First-principles data

Within HSE06, LiCd2GaS4 [I-42m] (+3% equibiaxial strain in (001)) is found to have a lattice parameter a of 5.926 angstrom, a cell parameter along the c axis of 10.58 angstrom, a crystallographic density D_x of 3.843 g/cm³, an average nearest-neighbor distance ⟨d_NN⟩ of 2.389 angstrom, a first-shell S bond distance (max.) of 2.549 angstrom and a strain along the (001) plane normal of -4.048 %.
HfRu2In [Fm-3m] was studied in GW (G0W0 from PBEsol), where its calculated bandgap equals 0.00 eV.